Crystal & System & Theory & Remark & Shortest H-Al bond length between adsorbate and surface [Å] & Largest Δr(Si–H) upon adsorption [Å] & Largest change in Si–Si bond distance upon adsorption [Å] \\
\hline
Si2H6 adsorbate on a clean AlN(10-10) substrate & adsorbed as the whole molecule, 1.08 per square nanometre & r2SCAN+rVV10 & at best metastable, as a reacted form is lower in r2SCAN+rVV10 & 1.94 & 0.023 & 0.018 \\